First-principles data

r2SCAN meta-GGA predicts that C14 Be₂V (remark: the magnetic order is undecided) has a maximum local magnetic moment of 0.71 μB, a saturation magnetisation μ_0M_s of 0.00 T, a spin polarization ratio at the Fermi energy (absolute value) of 0.00 % and a ferromagnetic stabilization energy relative to the lowest competing magnetic order of -0.4 meV per magnetic atom.

r²SCAN+rVV10 gives CrSc₆S₈ (I4/mmm) (remark: the magnetic order is undecided) a maximum local magnetic moment of 3.34 μB, a saturation magnetisation μ_0M_s of 0.16 T, a spin polarization ratio at the Fermi energy (absolute value) of 1 % and a ferromagnetic stabilization energy relative to the lowest competing magnetic order of -1 meV per magnetic atom.

r2SCAN meta-GGA predicts that MoNF (Pc) has a maximum local magnetic moment of 0.72 μB, a saturation magnetisation μ_0M_s of 0.00 T and a ferromagnetic stabilization energy relative to the lowest competing magnetic order of -29 meV per magnetic atom.

r2SCAN meta-GGA gives Mn₂Cu₆S₅ (Cc) a maximum local magnetic moment of 4.11 μB, a saturation magnetisation μ_0M_s of 0.00 T and a ferromagnetic stabilization energy relative to the lowest competing magnetic order of -143 meV per magnetic atom.

DFT (PBEsol) predicts that Co3BeSi4 (P4/mmm) (remark: the magnetic order is undecided) has a maximum local magnetic moment of 0.16 μB, a saturation magnetisation μ_0M_s of 0.02 T, a spin polarization ratio at the Fermi energy (absolute value) of 6 % and a ferromagnetic stabilization energy relative to the lowest competing magnetic order of 0.0 meV per magnetic atom.

r2SCAN meta-GGA gives CuCo₇Fe₈ (Pm-3m) a maximum local magnetic moment of 3.08 μB, a saturation magnetisation μ_0M_s of 2.33 T, a spin polarization ratio at the Fermi energy (absolute value) of 18 % and a ferromagnetic stabilization energy relative to the lowest competing magnetic order of 107 meV per magnetic atom.

r2SCAN meta-GGA gives V6O7 (R-3) a maximum local magnetic moment of 1.87 μB, a saturation magnetisation μ_0M_s of 0.00 T and a ferromagnetic stabilization energy relative to the lowest competing magnetic order of -283 meV per magnetic atom.

r2SCAN meta-GGA gives Co₄Fe₃ (R-3) a maximum local magnetic moment of 3.06 μB, a saturation magnetisation μ_0M_s of 2.40 T, a spin polarization ratio at the Fermi energy (absolute value) of 55 % and a ferromagnetic stabilization energy relative to the lowest competing magnetic order of 77 meV per magnetic atom.

r2SCAN meta-GGA predicts that CuMoO4 (Cm) has a maximum local magnetic moment of 0.58 μB, a saturation magnetisation μ_0M_s of 0.00 T and a ferromagnetic stabilization energy relative to the lowest competing magnetic order of -81 meV per magnetic atom.

r²SCAN+U+rVV10 gives molybdenum oxytrifluoride (Imm2) a maximum local magnetic moment of 0.43 μB, a saturation magnetisation μ_0M_s of 0.00 T and a ferromagnetic stabilization energy relative to the lowest competing magnetic order of -13 meV per magnetic atom.

r²SCAN+U predicts that Pt₂ZnCu₅O₈ (Cmmm) has a maximum local magnetic moment of 0.68 μB, a saturation magnetisation μ_0M_s of 0.00 T and a ferromagnetic stabilization energy relative to the lowest competing magnetic order of -22 meV per magnetic atom.

r2SCAN meta-GGA predicts that MnSi₃C₂N₂ (P-4m2) has a maximum local magnetic moment of 3.64 μB, a saturation magnetisation μ_0M_s of 0.00 T and a ferromagnetic stabilization energy relative to the lowest competing magnetic order of -502 meV per magnetic atom.